DFT results

When S on O's site near the interface of amorphous HfO2 on monolayer WS2 (0.7 Å into the amorphous HfO2 from interface 1, at a site bonded to 2 Hf) is calculated with HSE06+D3(BJ) (remark: one site in one model; a metastable level; this method missed its lab check), the trap level Et(+1/0) measured from EV of the WS2 monolayer is 0.33 eV, the depth of the (+1/0) trap level below the conduction band edge of monolayer WS2 is 1.74 eV, the Et − Ev (+1/0), a-HfO2 is 1.59 eV and the EC − Et (+1/0, a-HfO2) is 3.96 eV.